Calculated properties

| Compound | Symmetry | Method | Result |
|---|---|---|---|
| SrAg2Au4 | I4/mmm | Meep, on r²SCAN | wire-grid extinction ratio at 193 nm 11.0 dB; wire-grid transmittance at 193 nm 23 % |
| Cu2Zn3Sb4O16 | #1 | r²SCAN+U | bulk modulus 66 GPa |
| GeNbO4 | #141 | r²SCAN | bulk modulus 204 GPa |
| aeschynite-type CaTa2O6 (001) surface | - | r²SCAN | surface energy 1.13 J/m2 |